HSE06 predicts that a defect pair of a substitutional Te impurity and the vacancy in diamond cubic Si (Fd-3m) (charge 0, spin 1, about C3v symmetry, nucleus: Te with 3 Si at 2.60 Å, part of the defect, 3.53 Å from the atom with the most spin) (remark: the ground state is unsure; the isotropic part lacks core polarization; in a test radical the isotropic part was over 25% off the all-electron value) has a ¹²⁵Te isotropic hyperfine parameter a of 113 MHz and an anisotropic ¹²⁵Te hyperfine constant b (A∥ = a + 2b) of -4.60 MHz.

PBEsol on r2SCAN geometries gives an extra Ti atom in hydrogenated amorphous silicon nitride (SiN:H) with 20% H (Fermi level at mid-gap) (remark: not checked against measurements; the glass is a bond-switching model; no lower charge was tried) a q of the most stable charge state of 1 e.

r2SCAN predicts that an O atom (bonded to 3 In; to 4 In without the defect; 2.73 Å from the defect) at an O vacancy (charge +2; the missing O was bonded to 3 In and 1 Zn; nearest metals Zn at 2.1 Å, In at 2.4 Å, In at 2.5 Å, In at 3.0 Å and Zn at 3.7 Å) in amorphous In-Zn oxide (In:Zn = 2:1) (remark: not checked against measurements; a learned potential made the glass; includes a lasting rearrangement of the glass; without the cell's charged background, about 0.2 eV higher per unit of positive charge; with the core hole its sign may differ) has an initial-state O 1s core-level shift (CLS) from the mean O binding energy in the defect-free film of -0.09 eV and a ΔE_B(O 1s, initial state) with respect to the same site in the defect-free cell of -0.25 eV.

r2SCAN ΔSCF on HSE06 geometries gives an O atom (bonded to 2 Si at 1.62 to 1.68 Å with an angle of 132°; 3.5 Å from the defect's centre; 0.8 Å into the amorphous SiO2 from the Si/SiO2 interface at the channel's upper face) at a Si dangling bond (backed by three Si) (charge -1; 0.2 Å into the Si from the Si/SiO2 interface at the channel's upper face) in a stack of Al2O3/SiO2 on Si(001) (remark: atoms' shifts narrowly missed their lab check; one small model of the interface) an O 1s XPS chemical shift from the mean line inside the amorphous SiO2 on the top face of the channel in the defect-free stack of -1.66 eV.

r2SCAN predicts that an O atom (bonded to 4 Ga at 1.85 to 2.18 Å) in gallium zinc oxide (amorphous, 5 Ga per 1 Zn) (quenched, defect-free, sample ID 4) (remark: such values missed their lab check; a learned potential made the glass) has a nuclear quadrupole coupling constant C_Q of ¹⁷O of 4.17 MHz and a quadrupole asymmetry parameter η of 0.76.

BEEF-vdW on rescaled rev-vdW-DF2 geometries predicts that inward migration of atomic phosphorus at the (10-10) surface of ruthenium (1.4 P atoms/nm², from the most stable surface site to the most stable site 2.15–4.3 Å below the surface) (remark: not checked against measurements; the saddle leads to a state with a displaced host atom) has an overall barrier height excluding zero-point energy of 5.12 eV.

DD-r2SCAN predicts that a defect pair of P substituting for Si and an O vacancy in zircon (ZrSiO4) (energetically preferred configuration in each charge state) (remark: not checked against measurements) has a trace of the relaxation volume tensor for q = +1, E_F at the VBM of -3.9 Å³, a relaxation volume of the defect with charge +1, electron chemical potential at the CBM of 0.4 Å³, a biaxial strain coefficient of the formation energy ((001) plane, tensile strain positive) in charge state +1, Fermi energy at the valence-band maximum of 27 meV/%, a dE_f/dε for uniaxial stress ∥ [100] (ε > 0 in tension, q = +1, E_F = E_VBM, min. over orientations) of 4 meV/% and an upper limit over orientations of the formation energy vs. tensile strain slope, uniaxial stress along [100], charge +1, Fermi energy at the valence band edge of 22 meV/%.

optB86b-vdW on r2SCAN geometries predicts that Si_i diffusion in TaN (P-62m) (remark: not checked against measurements) has an energy cost of the true interstitial over the most stable form, where it replaces a host atom on its site of 2.26 eV.

r2SCAN+rVV10 predicts that a free-standing (011) film of 8 cation layers cut from polar orthorhombic (Pca21) Hf0.5Zr0.5O2 (polar axis c, Hf and Zr in alternate planes, bare) (remark: not checked against measurements; it may have no barrier to the lower form; only metastable) has an effective CN in cation plane 7, counted from the surface toward which the polarization points of 6.0 and an effective CN in cation plane 8, counted from the surface toward which the polarization points of 5.3.

r2SCAN+rVV10 gives the band of the C-C stretch of CH bonded to two C and Ru (the lower in wavenumber of 2 such; one mode per cell) at the reacting site after the step RuCp2 → Ru(C5H5)* + C5H5* on clean (111) surface of copper (cell area 0.9 nm²) (remark: the product may have lower forms) a mean internuclear distance r of the bonds taking part in the stretch of 1.432 Å and a k_∥ (Cartesian, interatomic, along the bond) of 27.7 eV/Å².

rev-vdW-DF2 predicts that the reaction Cu(dmap)* + H* → Cu* + Hdmap* on Al/Cu-terminated θ-CuAl2(101) (Hdmap: 1-dimethylamino-2-propanol, dmap: 1-dimethylamino-2-propoxide) (remark: this method puts whole depositions too far uphill) has a reaction energy E_rxn, non-interacting separate adsorbates of 0.77 eV.

r2SCAN+rVV10 predicts that 4H-SiC(000-1), with one H on each top C atom, after replacing 1.0 H per nm² by F (0.98 nm² cell) (remark: on the hexagonally stacked one of this polytype's two terraces) has a mean net atomic charge (Bader) before modification, surface C that gains 1 added F neighbors of -2.19 e, a mean QTAIM (Bader) atomic charge of surface C in the modified surface, 1 added F attached of -1.60 e, a mean d(C–Si) of intact back bonds, pre-modification, surface C receiving 1 added F of 1.873 Å and a mean bond distance from surface C carrying 1 added F to its back-bonded Si neighbours, intact bonds, after modification of 1.887 Å.

HSE06-D3(BJ)//r2SCAN+rVV10 gives the ligand transfer F* + HCOOH → HCOO* + HF, which hands HCOO to a top Hf atom (originally bonded to 6 F) on (100) HfF4 (1.52 nm² surface cell) (remark: r2SCAN+rVV10 missed its lab check on barriers) an activation energy from the adsorbed state of 1.31 eV, an apparent activation barrier relative to the separated reactants of -0.26 eV and a reverse barrier from the adsorbed products of 0.64 eV.

r2SCAN+rVV10 predicts that a surface O atom (bonded to 2 H and Ga; 0.1 Å below the adsorbate-free surface's top heavy atom) beside intact adsorbed MoF6 on hydroxylated (010) face of beta-Ga2O3 bearing 5.8 terminal and 5.8 bridging OH groups per square nanometer (at a coverage of 0.73/nm²) (remark: at best metastable, as a reacted form is lower; a bond of the surface opens) has a minimum O–H bond length of 0.97 Å, a maximum bond distance r_max(O–H) of 0.98 Å and a bond length d(O-Ga) of 2.12 Å.

RPBE on rescaled r2SCAN geometries predicts that S_i diffusion in IrO2 (P4_2/mnm) (stable configuration: substitutional S on the O sublattice plus the ejected O atom) (remark: not checked against measurements) has an E_m along [001] (no ZPE) of 1.40 eV and an activation energy for migration parallel to [001] including r2SCAN zero-point energy of 1.34 eV.

rev-vdW-DF2 predicts that a single fluorine adatom supported on monolayer ZrS2 in the 1T phase (remark: the same calculation in r2SCAN+rVV10 missed its lab check on barriers) has a hopping diffusion barrier E_hop along the lowest-barrier direction of 0.694 eV.

transition-state theory with Eckart tunneling on PBE0-D3(BJ)//ωB97X-D3(BJ) predicts that the gas-phase oxidative addition Ru(tmm)(CO)2 + H2S → RuH(tmm)(SH)(CO)2 (tmm: trimethylenemethane) (remark: the same calculation in ωB97M-V missed its lab check on rates; needs a change of spin, so may be far slower; may be far slower at low pressure; a path in another spin may be far faster) has a log10(k_∞/cm³ molecule⁻¹ s⁻¹) at 100 °C on the triplet surface of -27.6, a log10(k_∞/cm³ molecule⁻¹ s⁻¹) at 200 °C on the triplet surface of -24.4, a log10(k_∞/cm³ molecule⁻¹ s⁻¹) at 300 °C on the triplet surface of -22.2 and a log10(k_∞/cm³ molecule⁻¹ s⁻¹) at 400 °C on the triplet surface of -20.7.

binary-encounter-Bethe (BEB) theory on G0W0 levels//ωB97X-D3(BJ) gives gaseous SbCl3(NMe3) (name: trichloro(trimethylamine)antimony) (remark: not checked against measurements) a total electron-impact ionization cross section at 10 eV of 0.108 Å², a total electron-impact ionization cross section at 12 eV of 1.03 Å², a total electron-impact ionization cross section at 15 eV of 4.25 Å², a total electron-impact ionization cross section at 20 eV of 10.5 Å², a total electron-impact ionization cross section at 30 eV of 19.0 Å² and a total electron-impact ionization cross section at 50 eV of 25.6 Å².

r2SCAN molecular dynamics gives the recoil ejection of OH from the surface of hydroxylated wurtzite ZnO(0001), with 5.6 bridging OH per nm² (1.08 nm² cell, 0 K, one simulation of a 4.499 eV kick along the outward normal to the whole OH unit, which is anchored by 3 O-Zn bonds and whose O sits 0.96 Å below the top atom) a kinetic energy of the OH centre-of-mass motion normal to the surface after 7.74 fs of 3.80 eV, a kinetic energy of the OH centre-of-mass motion normal to the surface after 16.45 fs of 2.68 eV, a kinetic energy of the OH centre-of-mass motion normal to the surface after 25.45 fs of 1.91 eV, a kinetic energy of the OH centre-of-mass motion normal to the surface after 37.45 fs of 1.32 eV and a kinetic energy of the OH centre-of-mass motion normal to the surface after 50.95 fs of 1.02 eV.

HISS + transition-state theory with r2SCAN prefactors predicts that H interstitial in amorphous In-Ga-Zn-O (In:Ga:Zn = 5:1:6) (structure 3, 162 atoms per cell) (remark: a learned potential made the glass; the activation energy is too high, to judge by measurements) has a log10 of the diffusion prefactor in cm²/s (charge +1, 100 to 400 °C) of -1.7.

harmonic transition-state theory on RPBE//rev-vdW-DF2 predicts that the decomposition of surface-bound CCOH to surface-bound CCO and hydrogen adatom on Ir(100) has a log10 k_fwd (s⁻¹) at 200 °C of 2.7, a log10 k_fwd (s⁻¹) at 300 °C of 4.6, a log10 k_fwd (s⁻¹) at 400 °C of 5.9 and a log10 of the backward rate constant in site⁻¹ s⁻¹ at 300 °C and unit coverages of -1.9.

r2SCAN gives heavily doped InSb (F-43m) with 6.25% substitution of In by Ge ([Ge] = 9.0×10²⁰ cm⁻³) (ordered doping with neutral centers, lattice parameters constrained to undoped r2SCAN+rVV10 values, excluding spin-orbit coupling) (remark: the same calculation in HSE06 missed its lab check; the doped cell's gap is inverted) a calculated dopant-induced band-gap change ΔE_g between host-derived band edges of -0.263 eV.

transition-state theory with Eckart tunneling on ωB97M-V//ωB97X-D3(BJ) gives the gas-phase protolysis In(CH3)3 + PH3 → In(CH3)2(PH2) + CH4 (remark: this method missed its lab check on rates) a log10 k at 100 °C (high-pressure limit, k in cm³ molecule⁻¹ s⁻¹) of -30.0, a log10 k at 200 °C (high-pressure limit, k in cm³ molecule⁻¹ s⁻¹) of -26.7, a log10 k at 300 °C (high-pressure limit, k in cm³ molecule⁻¹ s⁻¹) of -24.4 and a log10 k at 400 °C (high-pressure limit, k in cm³ molecule⁻¹ s⁻¹) of -22.8.

r2SCAN predicts that a substitutional Ir impurity in Hf (P6_3/mmc) (remark: not checked against measurements) has an Ir defect formation energy (reference: elemental bulk Ir) of -0.76 eV.

HSE06 ΔSCF on r2SCAN geometries predicts that a Zn atom (neighbours O at 1.85, 1.86 and 1.89 Å; nearest metal Ga at 2.99 Å; 2.54 Å from the defect) at an O vacancy (charge +2; the missing O was bonded to 2 In, 1 Ga and 1 Zn; nearest metals In at 2.3 Å, In at 2.5 Å, Ga at 2.5 Å, Zn at 2.5 Å and In at 3.3 Å) in amorphous 1:2:1 indium-gallium-zinc oxide (remark: not checked against measurements; a learned potential made the glass; without the cell's charged background, about 0.2 eV higher per unit of positive charge) has a zinc 2p core-level binding energy minus its mean value in the film without defects of 0.88 eV.

HSE06 predicts that a defect pair of Cl substituting for O and Mg substituting for Zr in baddeleyite (ZrO2) (charge 0, spin 1/2, on the O site with 3 Zr at a mean 2.09 Å, about C1 symmetry, nucleus: Mg with 5 O at 1.95 to 2.45 Å and 1 Cl at 2.34 Å, part of the defect, 2.33 Å from the atom with the most spin) (remark: this charge is never the stable one; the isotropic part lacks core polarization) has a ²⁵Mg principal hyperfine coupling constant of smallest magnitude of 0.85 MHz, an intermediate-magnitude principal value of the ²⁵Mg hyperfine tensor of 1.47 MHz and a ²⁵Mg HFC principal component A_ii (largest in magnitude) of 1.61 MHz.

r2SCAN+rVV10 predicts that the reaction W-O + NH3 → W-NH2 + H-O of one molecule with one W-O bond in amorphous-phase WO3 (in the cleavage product of an individual 1.94 Å W–O bond chosen for a low-lying transition state, target W bearing 5 O, departing O shared by 2 W, bridging angle 105°) (remark: a learned potential made the glass; other bonds change too; its cells are open ones, with large voids) has a QTAIM charge of the attacked W center of 2.98 e, a Bader charge on the leaving O atom of -1.13 e, a Bader effective charge of the N atom originating from the molecule of -1.34 e and a Bader charge of the transferred hydrogen of 0.66 e.

r2SCAN+rVV10 gives the reaction Si-O + H2S → Si-SH + H-O of one molecule with one Si-O bond in a-SiOC (9 at.% C, H-free, Si42C10O64 supercell) (transition state for one representative 1.67 Å bond, attacked Si coordinated to 3 O and 1 C, leaving O coordinated to 2 Si at 131° to that bond) (remark: the glass is a bond-switching model; other bonds change too; the highest of 2 saddles) a Si–O distance (attacked atom to leaving atom) of 2.05 Å, a distance of the molecule's sulfur atom from the attacked silicon atom of 2.94 Å, a separation of the migrating hydrogen from the molecule-derived sulfur of 2.32 Å and a distance of the transferred hydrogen atom from the leaving oxygen atom of 0.99 Å.

r2SCAN+rVV10 predicts that the etch step (*O)SiF3 + *Si-F → *O-*Si + SiF4(g) (SiF4 leaving, with a neighbour's F; once the site has reacted with 2 HF) on amorphous SiO2 with 4.1 F per nm² (at the Si that starts bonded to F at 1.56, F at 1.57, F at 1.57 and O at 1.60 Å, whose 1.60 Å bond breaks, 1.45 nm² cell) (remark: one patch of a glass that a learned potential made; one site of one small amorphous model; the surface is metastable, as it has a lower form) has a zero-point contribution to the activation barrier of -0.02 eV and a zero-point energy change of reaction, to the separated products of -0.05 eV.

HSE06 predicts that interstitial Si near the interface of Si4O5N2 on Si(001) (1.6 Å into the Si from interface 1, bonded to 1 N + 1 O + 1 Si at charge +2, bonded to 2 Si at charge -1) (remark: one site in one model; a metastable level; the defect moves or rebonds away from this site; its depth differs with its charge; this method missed its lab check) has a +2/+1 trap level above the silicon valence band edge of 0.58 eV, an E_C − E_t (+2/+1, Si) of 0.55 eV, an E_t − E_v (+2/+1), a-Si4O5N2 of 3.07 eV and an E_CBM(a-Si4O5N2) − ε(+2/+1) of 2.93 eV.

r2SCAN+rVV10 predicts that the reaction O-H* + ZnEt2 → O-ZnEt* + C2H6 (first ligand exchange) on α-Al2O3(0001) after chlorination, bearing 5.1 terminal Cl and 5.1 bridging OH per nm² (1.37 nm² surface cell) has a length of the newly formed Zn-O bond in the product of 2.18 Å.

HSE06 ΔSCF on r2SCAN geometries predicts that an O atom (neighbours In at 2.00 Å (which has 4 O), In at 2.08 Å (6 O), In at 2.14 Å (4 O); 3.24 Å from the defect) at an O vacancy holding one H (charge -1; as H on metal; the missing O was bonded to 3 In and 1 Zn; nearest metals Zn at 1.7 Å, In at 1.9 Å, In at 2.0 Å, In at 2.4 Å and Ga at 3.7 Å) in amorphous 2:1:1 indium-gallium-zinc oxide (remark: not checked against measurements; a learned potential made the glass; it may ionize in a larger cell; metals trap two of the electrons, and in HSE06 such forms are almost never as stable as charge +1; without the cell's charged background, about 0.2 eV higher per unit of positive charge) has an oxygen 1s core-level binding energy minus its mean value in the film without defects of -1.00 eV.